Task: estimate the HSE06 result for interstitial vanadium (V, which isn't a vacancy) in diamond-cubic Ge (space group Fd-3m) (at the measured lattice, charge +2, spin 3/2, about Td symmetry, nucleus: V with 10 Ge at 2.58 to 2.86 Å, part of the defect and with the most spin) (remark: transition-metal guests' couplings missed their lab check; the orbital term is left out, and may be large).
Answer: ⁵¹V HFC tensor eigenvalue with the smallest absolute value -74.8 MHz, second-strongest principal component of the vanadium-51 hyperfine coupling -74.8 MHz, A(⁵¹V) principal value (largest in magnitude) -74.8 MHz and core-electron contribution to the ⁵¹V Fermi contact coupling -206 MHz